a-In–Ga–Zn–O with cation ratio In:Ga:Zn = 1:3:6, nearest metal to an H on metal at an O vacancy holding one H (charge -1; with two electrons trapped on metals)
functional: r2SCAN ΔSCF
remark: not checked against measurements; a learned potential made the glass; some sites may ionize in a larger cell; some sites include a lasting rearrangement of the glass; most sites are probably less stable than at charge +1
scatter (1σ) of the core-level Zn 2p binding-energy shift (over 4 sites where that is Zn): 0.14 eV

underdense amorphous InGaZnO₄ of density 4.75 g/cm³, metal with a share of the trapped electrons at interstitial H (charge -1; with two electrons trapped on metals)
functional: LAK ΔSCF on r2SCAN geometries
remark: not checked against measurements; a learned potential made the glass; most sites may ionize in a larger cell; some sites include a lasting rearrangement of the glass; most sites are probably less stable than at charge +1
scatter (1σ) of the core-level Zn 2p binding-energy shift (over 7 sites where that is Zn): 0.23 eV

amorphous In-Ga-Zn oxide (In:Ga:Zn = 5:1:3), metal atom (of those within 4 Å) whose 1s level changes most at interstitial H (charge +1)
functional: LAK ΔSCF on r2SCAN geometries
remark: not checked against measurements; a learned potential made the glass; some sites aren't minima in HSE06; some sites include a lasting rearrangement of the glass
scatter (1σ) of the core-level Zn 2p binding-energy shift (over 6 sites where that is Zn): 0.18 eV

amorphous In-Ga-Zn oxide (In:Ga:Zn = 1:2:1), metal with a share of the trapped electrons at interstitial H (charge -1; with two electrons trapped on metals)
functional: r2SCAN ΔSCF
remark: not checked against measurements; a learned potential made the glass; some sites may ionize in a larger cell; some sites include a lasting rearrangement of the glass; most sites are probably less stable than at charge +1
scatter (1σ) of the core-level Zn 2p binding-energy shift (over 4 sites where that is Zn): 0.32 eV

amorphous In-Ga-Zn oxide (In:Ga:Zn = 3:1:1), nearest metal to an H on metal at interstitial H (charge -1)
functional: r2SCAN ΔSCF
remark: not checked against measurements; a learned potential made the glass; some sites include a lasting rearrangement of the glass; most sites probably have a lower form
scatter (1σ) of the core-level Zn 2p binding-energy shift (over 4 sites where that is Zn): 0.24 eV

a-In–Ga–Zn–O with cation ratio In:Ga:Zn = 2:1:3, nearest metal to an H on metal at an O vacancy holding one H (charge -1; with two electrons trapped on metals)
functional: r2SCAN ΔSCF
remark: not checked against measurements; a learned potential made the glass; some sites may ionize in a larger cell; some sites include a lasting rearrangement of the glass; most sites are probably less stable than at charge +1
scatter (1σ) of the core-level Zn 2p binding-energy shift (over 5 sites where that is Zn): 0.26 eV

amorphous In-Ga-Zn oxide (In:Ga:Zn = 1:1:2), metal with a share of the trapped electrons at an O vacancy holding one H (charge -1; with two electrons trapped on metals)
functional: r2SCAN ΔSCF
remark: not checked against measurements; a learned potential made the glass; most sites may ionize in a larger cell; some sites include a lasting rearrangement of the glass; most sites are probably less stable than at charge +1
scatter (1σ) of the core-level Zn 2p binding-energy shift (over 6 sites where that is Zn): 0.17 eV

In-Zn-O in the amorphous phase (In:Zn at. ratio 1:3), nearest metal to an H on metal at an O vacancy holding one H (charge +1)
functional: HSE06 ΔSCF on r2SCAN geometries
remark: not checked against measurements; a learned potential made the glass; some sites aren't minima in HSE06; some sites include a lasting rearrangement of the glass
scatter (1σ) of the core-level Zn 2p binding-energy shift (over 12 sites where that is Zn): 0.26 eV

amorphous In-Ga-Zn oxide (In:Ga:Zn = 2:1:2), nearest metal to an H on metal at an O vacancy holding one H (charge +1)
functional: LAK ΔSCF on r2SCAN geometries
remark: not checked against measurements; a learned potential made the glass; some sites include a lasting rearrangement of the glass
scatter (1σ) of the core-level Zn 2p binding-energy shift (over 4 sites where that is Zn): 0.30 eV

a-In–Ga–Zn–O with cation ratio In:Ga:Zn = 1:3:2, metal atom (of those within 4 Å) whose 1s level changes most at an O vacancy (charge +2)
functional: HSE06 ΔSCF on r2SCAN geometries
remark: not checked against measurements; a learned potential made the glass; most sites include a lasting rearrangement of the glass
scatter (1σ) of the core-level Zn 2p binding-energy shift (over 9 sites where that is Zn): 0.63 eV